First-principles data

[RPBE] SnC3O8 [P3m1]: computed minimum direct band gap = 1.370 eV